Calculations on LiN3 (C2/m) with BLYP+D3 (remark: doubtful) yield a harmonic mean of the directional hole effective masses of 2.012 m₀. With PET-OMat-S (machine-learned potential), we obtain for Li_i^{0} in Rb2Cs2OBr2 (I4/mmm) (pure-element reservoirs, 35-atom supercell) a formation energy of 0.19 eV. Calculations on Sr2Ca4La (P3m1) with MACE-MPA-0 (machine-learned potential) yield a ΔE_f of 0.05 eV/atom. With r2SCAN+rVV10, we obtain for Ca2SrN2 (11-20) (P-3m1) (t_film = 9.8 Å) a CBM depth below vacuum of 2.05 eV. With DFT-HSE06, we obtain for Cd_Sn (10-fold site) in Sn2PdAu3In3 (P3m1) (on 1 of 8 sublattice sites) (remark: doubtful) a substitutional energy of -0.25 eV. With r2SCAN+rVV10, we obtain for SrSe3 (P-42_1m) an atomic volume of 25.8 Å³ per atom. Calculations on F substituting for O in La3BiO (R-3m) (1 in 7) with DFT-r2SCAN yield a substitutional energy of 0.91 eV. With r2SCAN+D3(BJ), we obtain for Pt2Te2Se5S3 (P1) a ΔE_f of -0.16 eV/atom. With MS0, we obtain for the (010) surface of NbCoAl (Pnma) (5.8 Å film) a work function of 4.58 eV. With DFT-r2SCAN, we obtain for a (101) film of Ca5Ag4Zn (about 7 Å thick ({510} on the underlying cubic axes), with Au for the outermost Ag) a work function of 3.22 eV. With mBEEF, we obtain for Cs_i^{0} in Cs2SeS2 (Cmc2_1) (pure-element reservoirs, 40-atom supercell) (remark: doubtful: it includes the strain energy of another functional's geometry) a formation energy of 1.50 eV. With MACE-MPA-0 (machine-learned potential), we obtain for Ta2FeInO8 (Cm) a B_0 of 159 GPa.